Relaxed structures from a DFT study of Pt on Si's site at the 90° Shockley partial in Si (Fd-3m)

They can include metastable forms and reference structures, such as a clean host or a free molecule. Learned potentials proposed many of the starting structures, and made any amorphous part.

The defect in the dipole's cell (PtSi575, charge -2), relaxed in r2SCAN:
576
Lattice="18.8433 -18.9121 -0.0004 21.0148 18.9121 -0.0003 0 0 15.3992" pbc="T T T"
Si 16.446 -12.994 0.043
Si 23.08 -12.994 0.042
Si 18.661 -12.207 0.036
Si 25.253 -12.16 0.035
Si 11.929 -9.851 0.03
Si 7.475 -6.655 0.049
Si 9.706 -5.787 0.045
Si 30.709 5.799 0.049
Si 32.944 6.662 0.044
Si 26.258 9.055 0
Si 28.497 9.858 0.03
Si 15.142 12.205 0.003
Si 21.748 12.212 0.033
Si 17.323 13.016 0.029
Si 23.965 12.998 0.045
Si 21.002 -16.153 0.098
Si 16.537 -15.356 0.084
Si 9.697 -3.371 0.065
Si 31.756 -2.839 0.096
Si 5.062 -2.748 0.105
Si 35.335 2.755 0.092
Si 8.65 2.897 0.126
Si 30.712 3.393 0.079
Si 4.336 3.566 0.099
Si 17.21 15.37 0.072
Si 23.864 15.358 0.086
Si 19.394 16.166 0.085
Si 37.89 -0.393 0.158
Si 2.476 0.401 0.186
Si 35.603 0.39 0.192
Si 4.735 -0.392 0.257
Si 9.095 0.619 0.53
Si 31.297 -0.564 0.553
Si 11.367 0.629 1.421
Si 29.046 -0.614 1.487
Si 15.756 -0.396 1.689
Si 24.667 0.401 1.721
Si 26.364 -5.929 1.847
Si 26.426 -3.592 1.813
Si 13.152 -3.472 1.821
Si 19.899 -3.542 1.83
Si 28.638 -2.902 1.797
Si 15.453 -2.74 1.817
Si 22.132 -2.737 1.822
Si 22.413 -0.387 1.769
Si 18.021 0.395 1.753
Si 18.297 2.744 1.813
Si 24.977 2.747 1.832
Si 11.781 2.911 1.781
Si 20.533 3.548 1.827
Si 27.277 3.485 1.84
Si 13.997 3.597 1.799
Si 14.056 5.937 1.839
Si 15.291 -9.839 1.926
Si 21.942 -9.847 1.916
Si 28.519 -9.798 1.865
Si 17.521 -9.056 1.915
Si 24.138 -9.041 1.907
Si 30.734 -6.788 1.863
Si 17.557 -6.693 1.874
Si 24.159 -6.698 1.867
Si 13.085 -5.853 1.876
Si 19.788 -5.901 1.867
Si 20.637 5.908 1.864
Si 27.34 5.864 1.888
Si 16.26 6.713 1.857
Si 22.872 6.697 1.876
Si 9.687 6.799 1.859
Si 16.274 9.061 1.891
Si 22.9 9.062 1.914
Si 11.904 9.809 1.866
Si 25.132 9.846 1.929
Si 18.474 9.859 1.909
Si 18.429 12.214 1.946
Si 17.683 -16.144 2.014
Si 19.883 -15.353 2.013
Si 13.086 -13.017 1.976
Si 19.78 -12.997 1.967
Si 15.312 -12.21 1.963
Si 21.978 -12.202 1.961
Si 10.814 -9.024 1.956
Si 10.828 -6.62 1.958
Si 32.907 -5.962 1.95
Si 6.317 -5.885 1.978
Si 32.835 -3.627 2.005
Si 6.243 -3.514 2.016
Si 34.971 -2.751 2.021
Si 8.465 -2.649 2.026
Si 31.952 2.663 2.031
Si 5.439 2.768 2.034
Si 34.172 3.522 2.012
Si 7.568 3.66 2.038
Si 7.508 5.991 1.966
Si 29.596 6.637 1.961
Si 29.609 9.039 1.961
Si 25.105 12.218 1.964
Si 20.629 13.006 1.961
Si 20.519 15.363 2.002
Si 22.719 16.152 2.015
Si 1.389 -0.401 2.094
Si 38.985 0.404 2.078
Si 34.601 -0.403 2.185
Si 5.808 0.422 2.203
Si 8.088 -0.311 2.388
Si 32.323 0.328 2.407
Si 12.383 -0.303 3.417
Si 28.045 0.31 3.472
Si 25.753 -0.395 3.619
Si 14.68 0.406 3.591
Si 29.644 -3.743 3.744
Si 16.553 -3.539 3.75
Si 25.423 -2.741 3.731
Si 12.028 -2.645 3.738
Si 19.089 -0.399 3.692
Si 21.343 0.408 3.699
Si 15.005 2.75 3.717
Si 17.228 3.541 3.741
Si 10.777 3.758 3.733
Si 18.635 -9.842 3.845
Si 25.224 -9.825 3.836
Si 14.167 -9.048 3.847
Si 20.85 -9.049 3.836
Si 27.421 -9.049 3.792
Si 14.197 -6.667 3.807
Si 20.882 -6.69 3.797
Si 27.423 -6.728 3.776
Si 29.642 -6.049 3.777
Si 16.451 -5.902 3.794
Si 23.097 -5.887 3.788
Si 23.201 -3.53 3.751
Si 18.813 -2.75 3.751
Si 28.4 2.656 3.758
Si 21.617 2.76 3.754
Si 23.878 3.547 3.762
Si 17.327 5.9 3.778
Si 23.976 5.91 3.801
Si 10.781 6.063 3.771
Si 13.001 6.74 3.771
Si 19.544 6.699 3.793
Si 26.23 6.678 3.817
Si 13.002 9.06 3.791
Si 19.569 9.058 3.829
Si 15.197 9.842 3.826
Si 21.786 9.85 3.843
Si 21.004 -16.152 3.945
Si 16.55 -15.35 3.935
Si 16.452 -12.989 3.893
Si 23.081 -12.992 3.892
Si 18.667 -12.203 3.887
Si 25.254 -12.159 3.885
Si 11.928 -9.849 3.881
Si 7.472 -6.652 3.9
Si 9.705 -5.786 3.895
Si 9.696 -3.37 3.915
Si 35.353 2.759 3.949
Si 30.73 3.384 3.924
Si 4.337 3.567 3.947
Si 30.716 5.8 3.898
Si 32.947 6.665 3.899
Si 26.255 9.059 3.853
Si 28.493 9.863 3.884
Si 15.162 12.177 3.868
Si 21.748 12.211 3.88
Si 17.337 13.005 3.882
Si 23.965 12.998 3.893
Si 17.234 15.358 3.933
Si 23.864 15.358 3.933
Si 19.412 16.162 3.94
Si 31.773 -2.879 3.961
Si 5.062 -2.748 3.952
Si 37.943 -0.391 4.025
Si 2.477 0.402 4.022
Si 8.65 2.896 3.976
Si 4.735 -0.392 4.098
Si 35.687 0.403 4.08
Si 31.331 -0.604 4.393
Si 9.093 0.618 4.381
Si 29.073 -0.612 5.323
Si 11.364 0.628 5.271
Si 15.756 -0.395 5.544
Si 28.65 -2.898 5.65
Si 22.429 -0.386 5.618
Si 18.02 0.397 5.612
Si 24.693 0.402 5.573
Si 11.78 2.91 5.632
Si 28.519 -9.797 5.714
Si 30.735 -6.784 5.712
Si 17.559 -6.691 5.724
Si 24.164 -6.692 5.718
Si 13.085 -5.852 5.728
Si 19.791 -5.899 5.718
Si 26.37 -5.922 5.697
Si 26.434 -3.583 5.663
Si 13.152 -3.472 5.672
Si 19.902 -3.54 5.679
Si 15.453 -2.74 5.669
Si 22.137 -2.735 5.673
Si 18.294 2.747 5.666
Si 24.985 2.749 5.681
Si 20.532 3.548 5.684
Si 27.285 3.481 5.694
Si 13.996 3.596 5.651
Si 14.056 5.935 5.691
Si 20.636 5.909 5.717
Si 27.344 5.862 5.738
Si 16.262 6.705 5.71
Si 22.87 6.698 5.731
Si 9.686 6.798 5.708
Si 16.28 9.049 5.747
Si 11.903 9.812 5.714
Si 13.09 -13.017 5.829
Si 19.786 -12.992 5.817
Si 15.316 -12.209 5.814
Si 21.983 -12.197 5.81
Si 15.292 -9.838 5.777
Si 21.946 -9.843 5.766
Si 17.524 -9.054 5.766
Si 10.814 -9.024 5.808
Si 24.142 -9.036 5.757
Si 10.827 -6.619 5.809
Si 32.916 -5.979 5.803
Si 6.314 -5.883 5.829
Si 7.507 5.991 5.816
Si 29.601 6.632 5.814
Si 29.61 9.036 5.808
Si 22.898 9.063 5.767
Si 25.13 9.848 5.782
Si 18.478 9.853 5.76
Si 18.437 12.207 5.801
Si 25.102 12.219 5.815
Si 20.636 13.001 5.812
Si 17.695 -16.14 5.866
Si 19.891 -15.348 5.863
Si 32.855 -3.649 5.869
Si 6.24 -3.511 5.866
Si 34.986 -2.759 5.871
Si 8.463 -2.648 5.876
Si 1.421 -0.399 5.945
Si 39.036 0.413 5.933
Si 31.959 2.656 5.881
Si 5.436 2.768 5.883
Si 34.179 3.523 5.865
Si 7.566 3.659 5.888
Si 20.53 15.357 5.856
Si 22.728 16.151 5.866
Si 34.632 -0.408 6.03
Si 5.799 0.421 6.053
Si 8.082 -0.31 6.238
Si 32.354 0.32 6.237
Si 12.38 -0.304 7.268
Si 28.086 0.308 7.337
Si 14.675 0.406 7.442
Si 19.105 -0.398 7.545
Si 25.785 -0.397 7.472
Si 27.421 -9.047 7.641
Si 20.885 -6.689 7.647
Si 27.426 -6.727 7.625
Si 29.644 -6.043 7.626
Si 16.453 -5.9 7.645
Si 23.098 -5.885 7.639
Si 29.656 -3.737 7.599
Si 16.557 -3.538 7.6
Si 23.206 -3.528 7.6
Si 18.819 -2.748 7.602
Si 25.426 -2.738 7.582
Si 12.026 -2.645 7.589
Si 21.368 0.405 7.558
Si 15.004 2.75 7.568
Si 28.417 2.657 7.609
Si 21.625 2.758 7.606
Si 17.226 3.542 7.595
Si 23.888 3.541 7.617
Si 10.775 3.758 7.582
Si 17.326 5.899 7.633
Si 10.78 6.063 7.621
Si 12.999 6.744 7.62
Si 19.543 6.7 7.646
Si 12.999 9.065 7.642
Si 16.457 -12.986 7.744
Si 23.081 -12.992 7.743
Si 18.67 -12.2 7.736
Si 25.254 -12.158 7.735
Si 11.93 -9.85 7.731
Si 18.638 -9.84 7.696
Si 25.225 -9.824 7.687
Si 14.168 -9.047 7.698
Si 20.851 -9.047 7.687
Si 7.473 -6.651 7.748
Si 14.199 -6.667 7.657
Si 9.704 -5.785 7.745
Si 30.721 5.79 7.748
Si 23.98 5.906 7.652
Si 26.234 6.672 7.669
Si 19.569 9.059 7.684
Si 26.257 9.055 7.702
Si 15.198 9.837 7.677
Si 21.785 9.851 7.697
Si 28.494 9.863 7.731
Si 15.164 12.169 7.725
Si 21.748 12.212 7.736
Si 17.339 12.999 7.731
Si 23.965 12.999 7.746
Si 21.004 -16.152 7.798
Si 16.556 -15.346 7.784
Si 9.695 -3.369 7.765
Si 31.789 -2.885 7.808
Si 5.062 -2.747 7.805
Si 35.363 2.76 7.798
Si 8.648 2.897 7.825
Si 30.746 3.378 7.782
Si 4.338 3.567 7.798
Si 32.95 6.663 7.752
Si 17.239 15.349 7.787
Si 23.865 15.359 7.788
Si 19.416 16.16 7.787
Si 37.974 -0.391 7.858
Si 2.476 0.402 7.887
Si 35.737 0.409 7.906
Si 4.734 -0.391 7.957
Si 31.403 -0.601 8.238
Si 9.09 0.618 8.23
Si 11.362 0.628 9.121
Si 29.149 -0.622 9.18
Si 15.755 -0.395 9.391
Si 24.745 0.392 9.445
Si 26.367 -5.922 9.545
Si 26.437 -3.585 9.509
Si 13.152 -3.472 9.522
Si 19.91 -3.537 9.53
Si 28.647 -2.892 9.501
Si 15.453 -2.74 9.518
Si 22.147 -2.733 9.525
Si 22.464 -0.387 9.477
Si 18.019 0.396 9.457
Si 18.296 2.746 9.516
Si 25.002 2.743 9.536
Si 11.779 2.911 9.482
Si 20.534 3.549 9.532
Si 13.994 3.597 9.501
Si 14.054 5.937 9.541
Si 15.297 -9.835 9.626
Si 21.944 -9.846 9.616
Si 28.518 -9.796 9.564
Si 17.526 -9.051 9.616
Si 24.139 -9.039 9.607
Si 30.732 -6.775 9.567
Si 17.563 -6.688 9.574
Si 24.164 -6.695 9.568
Si 13.086 -5.852 9.577
Si 19.795 -5.897 9.568
Si 27.302 3.472 9.551
Si 20.637 5.909 9.567
Si 27.353 5.857 9.588
Si 16.26 6.71 9.563
Si 22.871 6.698 9.58
Si 9.685 6.8 9.558
Si 16.276 9.055 9.603
Si 22.899 9.062 9.617
Si 11.9 9.82 9.564
Si 25.131 9.847 9.631
Si 18.475 9.856 9.613
Si 17.688 -16.144 9.719
Si 19.886 -15.352 9.715
Si 13.098 -13.019 9.679
Si 19.782 -12.996 9.669
Si 15.319 -12.205 9.662
Si 21.979 -12.2 9.661
Si 10.815 -9.022 9.656
Si 10.829 -6.618 9.657
Si 32.914 -5.971 9.651
Si 6.316 -5.885 9.68
Si 32.834 -3.645 9.74
Si 6.241 -3.513 9.718
Si 34.976 -2.763 9.709
Si 8.464 -2.648 9.727
Si 31.988 2.614 9.723
Si 5.436 2.768 9.735
Si 34.18 3.522 9.712
Si 7.566 3.66 9.738
Si 7.507 5.991 9.666
Si 29.604 6.64 9.657
Si 29.61 9.038 9.655
Si 18.432 12.211 9.656
Si 25.104 12.219 9.666
Si 20.631 13.005 9.666
Si 20.525 15.362 9.711
Si 22.724 16.152 9.72
Si 1.401 -0.4 9.807
Si 34.688 -0.405 9.831
Si 39.005 0.406 9.803
Si 5.803 0.421 9.906
Si 8.085 -0.31 10.09
Si 32.449 0.265 10.104
Si 12.38 -0.304 11.117
Si 28.221 0.287 11.231
Si 25.871 -0.415 11.336
Si 14.676 0.406 11.29
Si 16.557 -3.538 11.449
Si 18.818 -2.749 11.449
Si 25.441 -2.747 11.437
Si 12.027 -2.645 11.438
Si 19.101 -0.4 11.387
Si 21.36 0.405 11.393
Si 15.004 2.75 11.417
Si 17.227 3.541 11.443
Si 10.775 3.76 11.432
Si 18.635 -9.844 11.545
Si 25.22 -9.829 11.536
Si 20.848 -9.051 11.536
Si 14.17 -9.044 11.546
Si 27.415 -9.048 11.49
Si 14.201 -6.665 11.506
Si 20.885 -6.692 11.496
Si 27.418 -6.731 11.473
Si 29.629 -6.029 11.476
Si 16.453 -5.9 11.494
Si 23.098 -5.889 11.488
Si 29.649 -3.722 11.453
Si 23.215 -3.532 11.45
Si 28.442 2.644 11.465
Si 21.627 2.757 11.452
Si 23.89 3.542 11.46
Si 17.326 5.899 11.483
Si 23.982 5.906 11.5
Si 10.78 6.065 11.471
Si 12.998 6.745 11.47
Si 19.543 6.7 11.495
Si 26.236 6.673 11.514
Si 12.998 9.066 11.489
Si 19.569 9.06 11.534
Si 15.192 9.85 11.532
Si 21.785 9.851 11.546
Si 21.001 -16.154 11.649
Si 16.543 -15.355 11.636
Si 16.449 -12.994 11.594
Si 23.079 -12.996 11.592
Si 18.663 -12.205 11.587
Si 25.251 -12.162 11.584
Si 11.933 -9.846 11.579
Si 7.474 -6.655 11.599
Si 9.706 -5.786 11.595
Si 9.696 -3.37 11.615
Si 31.721 -2.729 11.582
Si 35.346 2.75 11.65
Si 30.757 3.393 11.604
Si 4.335 3.565 11.649
Si 30.732 5.804 11.58
Si 32.952 6.675 11.592
Si 26.259 9.055 11.551
Si 28.496 9.859 11.581
Si 15.152 12.187 11.578
Si 21.748 12.212 11.585
Si 17.329 13.01 11.584
Si 23.965 12.998 11.596
Si 17.222 15.362 11.633
Si 23.864 15.359 11.638
Si 19.402 16.165 11.642
Si 5.062 -2.748 11.655
Si 37.923 -0.39 11.737
Si 2.474 0.401 11.738
Si 8.649 2.897 11.676
Si 4.733 -0.392 11.807
Si 35.656 0.392 11.792
Pt 31.183 -0.477 11.977
Si 9.092 0.619 12.081
Si 11.364 0.629 12.971
Si 29.142 -0.648 13.182
Si 15.756 -0.395 13.238
Si 22.448 -0.39 13.306
Si 18.019 0.396 13.303
Si 24.721 0.391 13.251
Si 11.78 2.911 13.331
Si 13.995 3.598 13.349
Si 28.517 -9.794 13.412
Si 30.724 -6.776 13.404
Si 17.561 -6.691 13.423
Si 24.154 -6.709 13.418
Si 13.086 -5.852 13.426
Si 19.792 -5.9 13.416
Si 26.353 -5.943 13.397
Si 26.419 -3.616 13.373
Si 13.153 -3.472 13.371
Si 19.907 -3.541 13.376
Si 28.613 -2.913 13.367
Si 15.454 -2.74 13.366
Si 22.143 -2.737 13.368
Si 18.297 2.745 13.364
Si 25 2.741 13.375
Si 20.534 3.549 13.378
Si 27.297 3.477 13.384
Si 14.055 5.937 13.389
Si 20.638 5.909 13.415
Si 27.352 5.857 13.435
Si 16.26 6.71 13.412
Si 22.872 6.699 13.427
Si 9.685 6.802 13.408
Si 11.899 9.819 13.411
Si 13.086 -13.017 13.521
Si 19.778 -12.999 13.518
Si 15.31 -12.209 13.513
Si 21.976 -12.205 13.511
Si 21.939 -9.853 13.466
Si 15.293 -9.839 13.476
Si 17.523 -9.054 13.464
Si 10.816 -9.023 13.505
Si 24.132 -9.049 13.457
Si 10.829 -6.619 13.507
Si 6.317 -5.885 13.529
Si 32.882 -5.915 13.484
Si 32.787 -3.565 13.505
Si 7.506 5.992 13.515
Si 29.606 6.629 13.5
Si 29.614 9.032 13.505
Si 16.275 9.056 13.45
Si 22.9 9.063 13.465
Si 25.132 9.847 13.479
Si 18.473 9.86 13.462
Si 18.43 12.215 13.503
Si 25.105 12.218 13.514
Si 20.63 13.005 13.514
Si 17.684 -16.145 13.569
Si 19.882 -15.354 13.565
Si 6.242 -3.513 13.567
Si 34.945 -2.741 13.554
Si 8.465 -2.648 13.576
Si 39.003 0.407 13.65
Si 31.93 2.677 13.583
Si 5.437 2.768 13.584
Si 34.163 3.522 13.558
Si 7.566 3.66 13.588
Si 20.52 15.362 13.558
Si 22.72 16.151 13.57
Si 1.399 -0.4 13.657
Si 34.475 -0.412 13.69
Si 5.803 0.421 13.756
Si 8.086 -0.31 13.939
Si 32.141 0.347 13.896
Si 12.382 -0.304 14.966
Si 28.011 0.307 15.041
Si 14.678 0.406 15.138
Si 19.1 -0.399 15.233
Si 25.738 -0.41 15.184
Si 21.359 0.406 15.235
Si 27.419 -9.049 15.343
Si 20.879 -6.695 15.346
Si 27.422 -6.73 15.325
Si 29.643 -6.052 15.331
Si 16.452 -5.901 15.342
Si 23.091 -5.893 15.337
Si 29.643 -3.75 15.296
Si 16.557 -3.539 15.297
Si 23.196 -3.537 15.302
Si 18.818 -2.75 15.296
Si 25.412 -2.752 15.282
Si 12.027 -2.645 15.287
Si 15.005 2.75 15.265
Si 28.395 2.654 15.315
Si 21.624 2.757 15.298
Si 17.228 3.54 15.291
Si 23.887 3.542 15.302
Si 10.776 3.76 15.282
Si 17.327 5.898 15.33
Si 23.981 5.906 15.346
Si 10.781 6.066 15.32
Si 13 6.745 15.318
Si 19.543 6.7 15.343
Si 12.997 9.066 15.336
Si 18.632 -9.846 15.395
Si 25.223 -9.827 15.386
Si 20.846 -9.053 15.386
Si 14.166 -9.048 15.396
Si 14.198 -6.668 15.355
Si 26.234 6.674 15.361
Si 19.569 9.06 15.381
Si 15.187 9.862 15.37
Si 21.785 9.851 15.394
